DFT results

crystal, space group, method, conduction-band effective mass [mₑ]
MnAgBrCl6, "C2, no. 5", r2SCAN+U+rVV10, 6.50
K2Mn3(SO4)3(OH)2·2H2O, "Cmc21, no. 36", r2SCAN+U, 0.54
CaTa2O6 (calcium metatantalate), "P42/mnm, no. 136", r2SCAN, 1.80
SmPmK2Se4, "P2/m, no. 10", r2SCAN+rVV10, 0.54
Cs2NaCuCl6, Fm-3m, r2SCAN+rVV10, 1.60
WCdBa2O6, "C2/m, no. 12", r2SCAN, 2.00
BiSb3Te6, "R-3m, no. 166", HSE06 with spin–orbit coupling, 0.14
Li2MgW2O8, P-1, r2SCAN, 5.40
MnNa6O4, "P63mc, no. 186", r2SCAN+U, 0.31
Cu2EuSrSe2F2, "P4mm, no. 99", r2SCAN, 0.29
RbAgSn2Br6, R3, r2SCAN+rVV10, 0.86
In2PrTlI6, "R3, no. 146", r2SCAN+rVV10, 2.20
CmOCl, "P4/nmm, no. 129", r2SCAN, 1.70
C5H7I3N2, "P-1, no. 2", r2SCAN+rVV10, 1.10
W2CrLi4SbO12, "P1, no. 1", r2SCAN+U, 0.85
NiLu2GeO6, "R-3, no. 148", r2SCAN+U, 4.00
Pb2O3 (lead sesquioxide), "R-3, no. 148", r2SCAN, 1.20
C18H15NO4, "P-1, no. 2", r2SCAN+rVV10, 2.50
PdCs2Br3F, "Amm2, no. 38", r2SCAN+rVV10, 1.00
BeRb2GeCl6, "R3m, no. 160", r2SCAN+rVV10, 0.57
Pu2PaCs2Se6, "C2/m, no. 12", r2SCAN+rVV10, 23.00
Li3Ga(BO3)2, P-1, r2SCAN, 0.64
C11H13N2O2PS, "P-1, no. 2", r2SCAN+rVV10, 22.00
C5H7O2Tl (thallium acetylacetonate), "Iba2, no. 45", r2SCAN+rVV10, 1.60